First-principles data

We ran DFT-r2SCAN on B2S6Sr3 (#15) and found that its B_0 is 39 GPa. When InPt9Zr2 (#123) is calculated with DFT-r2SCAN, the B_0 is 231 GPa. When CSbTa3 (#63) is calculated with DFT-r2SCAN, the B_0 is 181 GPa. We ran r2SCAN+rVV10 on Mn2S6Sn (#12) and found that its B_0 is 38 GPa. When Eu5Bi3 (P63/mcm) is calculated with r2SCAN+rVV10, the B_0 is 35 GPa. When Ag5BS4 (#59) is calculated with DFT-r2SCAN, the B_0 is 62 GPa. We ran DFT-r2SCAN on SrAsO3 (P1) and found that its B_0 is 56 GPa. When NiTe2Y3Zr3 (#189) is calculated with DFT-r2SCAN, the B_0 is 80 GPa. When Hf2N2S (#194) is calculated with DFT-r2SCAN, the B_0 is 180 GPa. When Bi2K2Pd (#63) is calculated with r2SCAN+rVV10, the B_0 is 20 GPa. When RbAuH (Cmmm) is calculated with r2SCAN+rVV10, the B_0 is 19 GPa. When PdBi2 (Fm-3m) is calculated with r2SCAN+rVV10, the B_0 is 87 GPa. We ran DFT-r2SCAN on B2FeTi2 (#65) and found that its B_0 is 181 GPa. We ran DFT-r2SCAN on Ho5Mg24 (#217) and found that its B_0 is 42 GPa. We ran DFT-r2SCAN on LaFeC2 (P41) and found that its B_0 is 137 GPa. When AsSc3Te3 (#176) is calculated with r2SCAN+rVV10, the B_0 is 40 GPa.